[rev-vdW-DF2] β-Si3N4(0001) with 6.0 NH2 and 6.0 NH per nm², band of the Si-N stretch of NH2 bonded to Hf and Si (mixed with the motion of the slab's own bonds; 5 modes per cell) at the reacting site before the step N-HfCl3* + N2H4 → N-HfCl2(NHNH2)* + HCl (earlier: HfCl4 binds at N-H and loses Cl as HCl), 1.5 nm² cell: average length of the stretching bonds = 1.771 angstrom
[LAK on r2SCAN geometries] amorphous In-Ga-Zn oxide (In:Ga:Zn = 3:1:2), In atom (with a share of the trapped electrons; neighbours O at 2.10, 2.14, 2.21 and 2.22 Å; nearest metal Zn at 3.10 Å; 1.92 Å from the defect) at an O vacancy (charge 0; the missing O was bonded to 3 In; nearest metals In at 1.9 Å, In at 1.9 Å, In at 2.3 Å, Zn at 3.5 Å and Zn at 3.5 Å) (remark: such values missed their lab check, which had only other elements; a learned potential made the glass): C_Q (e²qQ/h) of ¹¹⁵In = 126 MHz, quadrupolar asymmetry parameter ηQ = 0.47
[RPBE//r2SCAN+rVV10] rearranged form of bare C54-TiSi2(001), after adsorbing 11.5 O per nm², removal of one surface atom as TiO2(g), 1.57 nm² cell (remark: not checked against measurements; a rebuilt layer, which a real surface needn't reach; an upper bound; r2SCAN+rVV10's magnetism here may be an artefact): energy of removal at the most favourable site found, using surface ligands where any are needed = 5.61 eV
[r2SCAN+rVV10] initially bare Nb(110), after adsorbing 26.1 H per nm², removal of one surface atom as Nb(g), 0.92 nm² cell (remark: not checked against measurements; an upper bound): energy of removal at the most favourable site found, using surface ligands where any are needed = 8.66 eV
[r2SCAN+rVV10] MgCp2 adsorbed on 4H-SiC(0001), with one H on each top Si atom, coverage 1.02 per nm², intact: deformation energy of the substrate = 0.00 eV, E_def(adsorbate) = 0.00 eV, adsorbate-surface interaction energy relative to the deformed fragments = -0.37 eV, nonlocal dispersion component of E_ads = -0.29 eV
[r2SCAN+rVV10] ordered AlSb0.75As0.25 (space group P-43m, #215), vanadium on the aluminum site, an ordered alloy: Bader charge of the V atom in charge state 0 = 1.11 e, Bader charge of the V atom in charge state -1 = 0.99 e
[PBEsol] cobalt (space group Fm-3m, #225), step edge parallel to [010] between (100) terraces, unreconstructed, one layer high, from the vicinal (401) surface with terraces 6.9 Å wide: drop in ledge energy per repeat length on geometry optimization = 58 meV, broken-bond count per step-edge repeat length (terrace contribution subtracted, neighbour cut-off 2.94 Å) = 2, periodicity L along the step direction = 3.46 angstrom, step height = 1.73 angstrom
[r2SCAN with semicore states] amorphous indium gallium zinc oxide with an atomic ratio of In:Ga:Zn = 4:1:1, Zn atom (bonded to 5 O at 1.97 to 2.16 Å), defect-free, quenched sample 5 (remark: such values missed their lab check; a learned potential made the glass; the sign means little, as η is near 1): ⁶⁷Zn quadrupolar coupling constant C_Q = -19.2 MHz
[r2SCAN+rVV10] a-CaMgSi2O6, one triplet O2 molecule, at one cell's bottleneck, in a ring of 1 Ca, 5 Si and 6 O atoms, centred 1.24 Å from the nearest atom of the undisturbed glass, closest contact O to Ca 2.34 Å, at the transition state (remark: a learned potential made the glass; bonds of the glass change; the search can miss sites where the gas takes an electron or reacts; a lower path may be missing): overall charge on the molecule by Bader partitioning = -0.15 e, on-molecule spin as a fraction of the free-molecule spin (S/S_free) = 0.93, bond length of the molecule = 1.240 angstrom, max. atomic displ. (host atoms) = 1.28 angstrom, glass strain energy = 1.20 eV
[PBEsol on HSE06 geometries] quartz-type germanium dioxide, fluorine-fluorine pair (F_O–F_O), charge -1, spin 1/2, about C1 symmetry, nucleus: O with 2 Ge at 1.72 to 1.82 Å, 1.82 Å from the atom with the most spin, the higher in isotropic coupling's size of 2 such (remark: this charge is never the stable one): isotropic hyperfine parameter a for ¹⁷O = -111 MHz, anisotropic ¹⁷O hyperfine coupling constant b (A∥ = a + 2b) = -6.29 MHz, CQ(¹⁷O) = -7.53 MHz, N↑ − N↓ in the atom's Voronoi cell = 0.054 electrons
[r2SCAN+rVV10//rev-vdW-DF2] sublimation 1/3 Sn3(Me)6S3(s) → SnC2H6S(g), molecular crystal, space group P21/c, 8 formula units per primitive cell (remark: the same calculation in rev-vdW-DF2 missed its lab check on differences between like compounds): sublimation enthalpy ΔH_sub at 298 K = 217.0 kJ/mol
[B3LYP-D4/C-PCM with 12 explicit outer waters] Ru(C2H3N3)2(OH)(H2O)3²⁺ (aq), octahedral, doublet, ligand bound by 2 ring N, protonated at ring N ×2; ligand, in any protonation state: 1,2,4-triazole: mean Ru–N_ring bond distance = 2.029 angstrom, average Ru–OH bond length = 1.945 angstrom, average Ru–O distance to the coordinated water molecules = 2.120 angstrom, nHB donated to outer-shell waters = 7, number of H-bonds accepted by the solute from the outer waters = 4